First-principles data

## YLaAl₂O₆ (P-3m1)
HSEsol results
calculated smallest direct gap: 5.303 eV